1. BLuSe3 (#167): GGA-PBEsol calculated E_g (direct) 1.870 eV
2. B1 ClLi: GGA-PBE calculated E_g (direct) 6.458 eV [experimental value: band gap 9.3 eV (NaCl structure)]
3. ORb (#194): PBE0@PBE calculated E_g (direct) 5.023 eV
4. AlBGa2N4 (#111), +1.5% biaxial strain in the (001) plane: r2SCANh calculated E_g (direct) 4.071 eV
5. cristobalite-like BO4P, +1.5% biaxial strain in the (001) plane, other dimensions held: r²SCAN calculated E_g (direct) 8.261 eV
6. Rb2PtC2 (P-3m1), on the lattice of Cs2PtC2: GGA-PBE calculated E_g (direct) 0.975 eV
7. Be2C (#225), at 10 GPa: GGA-PBEsol calculated E_g (direct) 4.215 eV
8. BeCdSSe (#156): HSE06+D3(BJ) calculated E_g (direct) 2.045 eV